Calculated properties

According to DFT-r2SCAN, the P-4m2 phase of GaAlAs2 with carbon substituted for 3.12% of its gallium atoms (3.4×10²⁰ dopants per cm³) (periodically doped ordered alloy, neutral impurities, r2SCAN cell parameters from before doping) (remark: not checked against measurements) has a mean stress-free linear lattice strain of -0.220 %, a c-axis strain εc for an unconstrained cell of -0.231 %, a lattice strain perpendicular to the c axis upon cell relaxation of -0.215 %, a linear lattice dilation per unit dopant density of -6.44 Å³ and a calculated lattice-strain contribution to the doping-induced band gap change of 0.021 eV.
According to HSE06 on r²SCAN geometries, an In atom (bonded to 6 O; 2.48 Å from the defect) at an O vacancy (charge +2; the missing O was bonded to 2 In and 1 Ga; nearest metals Ga at 2.0 Å, In at 2.3 Å, In at 2.5 Å, Ga at 2.7 Å and In at 3.0 Å) in amorphous In-Ga mixed oxide with a molar In-to-Ga ratio of 2:1 (remark: such values missed their lab check, which had only other elements; a learned potential made the glass) has a nuclear quadrupole interaction constant C_Q(¹¹⁵In) of -245 MHz.